Simulation summary

With optB88-vdW//rev-vdW-DF2, we obtain for the reaction HfH(cyclo[CCHCHCHCH])Cp(NH)Cl* → HfH(cyclo[CCHCHCHCH])CpCl* + NH* on Hf/N-terminated HfN(100) (remark: this method puts whole depositions too far uphill) a reaction energy (each species adsorbed separately) of 1.35 eV.
Calculations on the reaction CH3C* → CH3* + C* on Al/Co-terminated CoAl(110) with harmonic transition-state theory on r2SCAN+rVV10//rev-vdW-DF2 (remark: the same calculation in rev-vdW-DF2 missed its lab check on barriers; the slab's lower magnetic state isn't used) yield a log10 of the backward rate constant in s⁻¹ (300 °C, per site at unit coverages) of 1.5.
Calculations on the gas-phase reaction Ti(N(CH3)2)4 + SiH3NHSiH3 → Ti(N(SiH3)2)(N(CH3)2)3 + HN(CH3)2 (second reactant: a molecular model of an imide bridge; surface modeled: silicon nitride) with ωB97M-V//ωB97X-D3(BJ) (remark: not checked against measurements) yield a reaction enthalpy at 298 K of -27.8 kJ/mol, a Gibbs energy of reaction at 100 °C and 1 bar of -24.2 kJ/mol, a Gibbs energy of reaction at 200 °C and 1 bar of -23.8 kJ/mol, a Gibbs energy of reaction at 300 °C and 1 bar of -23.5 kJ/mol and a Gibbs energy of reaction at 400 °C and 1 bar of -23.3 kJ/mol.
With rev-vdW-DF2, we obtain for breakdown of MoO(OH)I2 already adsorbed on molybdenum (111) into MoOI2* and OH* (remark: this method missed its lab check) an activation barrier from the adsorbed reactant of 0.34 eV.
With DFT-HSE06, we obtain for Al on Zr's site near the interface of amorphous ZrO2 on amorphous Al2O3 (1.3 Å into the amorphous ZrO2 from interface 1, at a site bonded to 7 O) (remark: one site in one model; involves a charge at which the stack's own anions bond to each other; not converged with the cell's size; this method missed its lab check) an effective correlation energy U (charge +1) of 1.36 eV and an effective correlation energy U (charge 0) of -1.43 eV.
Calculations on Ni in an interstitial position (Ni_i) in β-Ga2O3 in C2/m (charge state +2, 2 unpaired electrons, free-carrier scattering neglected, defect concentration 1 × 10²⁰ cm⁻³, T = 300 K, RTA) with PBEsol (partly with r2SCAN force constants) + T-matrix and Boltzmann transport (remark: the same calculation in r2SCAN missed its lab check on dopants that give free carriers; the defect's scattering is probably a little low; leaves out scattering by the defect's spin or reorientation) yield a phonon frequency (below which 50% of the heat is carried) of 1.8 THz and a phonon mean free path (below which 50% of the heat is carried) of 83 nm.
Calculations on Pb substituting for Cd (PbCd) in wurtzite CdS (each chemical potential set to the energy per atom of the pure element) with rev-vdW-DF2 with HSE06 band edges (remark: not checked against measurements) yield a formation energy with Fermi level in mid gap of 0.99 eV and a most stable charge with Fermi level in mid gap of 0.00 e.
With ωB97M-V//r2SCAN+rVV10, we obtain for Ru(EtCp)2 adsorbed on bare wurtzite ZnO(10-10) (coverage 0.54 per nm², intact) (remark: not checked against measurements) an adsorption energy (negative if bound) of -1.45 eV.
Calculations on a missing P atom paired with Si substituting for In (VP–SiIn) in zinc-blende InP in F-43m (charge +1, Cs symmetry, local vibrational mode: the 4th highest of 5, in a phonon gap) with DFT-r2SCAN yield a share of the mode's kinetic energy (on a nearby In, the 3rd highest in share of 3 such) of 0.02 and an angle of the motion from a ⟨111⟩ direction (for the defect's Si) of 22 degrees.
With LAK on r2SCAN geometries, we obtain for an O atom (neighbours Zn at 1.91 Å (which has 3 O), Zn at 1.98 Å (4 O), Zn at 2.10 Å (4 O), In at 2.36 Å (5 O); 2.61 Å from the defect) at an O vacancy (charge 0; the missing O was bonded to 2 In and 2 Zn; nearest metals Zn at 1.8 Å, In at 2.2 Å, In at 2.2 Å, Zn at 2.4 Å and Zn at 3.1 Å) in amorphous InZnO_x (In/Zn = 1/3) (remark: such values missed their lab check; a learned potential made the glass; it may ionize in a larger cell) a quadrupole coupling C_Q of ¹⁷O of -2.04 MHz and a field-gradient asymmetry η of 0.45.
With DFT-HSE06, we obtain for Ge on Si's site next to interstitial H in alpha-quartz SiO2 in P3221 (in its lowest form at each charge) (remark: not checked against measurements) a lowest principal value of the elastic dipole (positive if it expands the crystal) (charge -1, Fermi level at the valence band top) of 2.8 eV, a middle principal value of the elastic dipole (positive if it expands the crystal) (charge -1, Fermi level at the valence band top) of 6.9 eV and a highest principal value of the elastic dipole (positive if it expands the crystal) (charge -1, Fermi level at the valence band top) of 12.2 eV.
Calculations on a C atom (in C9H17N2Zr; bonded to H, 2 C and Zr; one of 5 alike) of reacted ZrCp(NMe2)3 (split into C9H17N2Zr (on Si and Ti) and C2H6N (on Ti)) on bare C54-TiSi2(001) (coverage 0.64 per nm²) with r2SCAN ΔSCF on r2SCAN+rVV10 geometries (remark: not checked against measurements; the thin slab distorts; the surface is metastable, as it has a lower form; other products may be lower) yield an initial-state part of the C 1s shift (relative to C bonded to H, 2 C and Zr in gaseous ZrCp(NMe2)3, after adding the adsorbate-free surface's work function) of 0.55 eV.
Calculations on the gas-phase ligand exchange GaF3 + Si(CH3)3(N(CH3)2) → Ga(N(CH3)2)F2 + SiF(CH3)3 with PW6B95-D3(BJ)//ωB97X-D3(BJ) (remark: not checked against measurements) yield a reaction enthalpy at 298 K of -77.7 kJ/mol.
Calculations on monoclinic (P21/c) HfO2 with Ca on 6.25% of the cation sites and Ta on 12.5% of the cation sites (stress-free, one quasi-random Hf26Ta4Ca2O64 cell) with DFT (LDA) (remark: not checked against measurements) yield a mean optical permittivity of 5.05.
With DD-PBE0 on HSE06 geometries, we obtain for Ti substituting for Hf paired with F substituting for O (TiHf–FO) in monoclinic HfO2 in P2_1/c (charge -1, spin 1, on the O site with 3 Hf at a mean 2.08 Å, about C1 symmetry, nucleus: Ti with 6 O at 2.13 to 2.34 Å and 1 F at 2.22 Å, part of the defect and with the most spin) (remark: transition-metal guests' couplings missed their lab check; much of the isotropic part may be the PAW potential's error; the orbital term is left out, and may be large) an isotropic ⁴⁷Ti hyperfine coupling a of 41.3 MHz.
Calculations on F substituting for O paired with As substituting for Ge (FO–AsGe) in rutile GeO2 (spin-1/2 center with charge +1, near-Cs symmetry) with PBEsol on HSE06 geometries (remark: this charge is never the stable one) yield a net spin on all the As atoms of 0.29 electrons, a net spin on all the F atoms of 0.06 electrons, a net spin on all the Ge atoms of 0.07 electrons and a net spin on all the O atoms of 0.57 electrons.